Calculated properties

We ran SevenNet-0 (machine-learned potential) on Ti2CoNiSi2 [R3m, No. 160] (remark: doubtful: it relaxed to a cell whose proportions differ from the given one's by over 8%) and found that its ΔE_f is -0.51 eV atom⁻¹.
We ran PET-OMat-S (machine-learned potential) on Sc8Ge4TeSe3 [R-3m] and found that its ΔE_f is -1.18 eV atom⁻¹.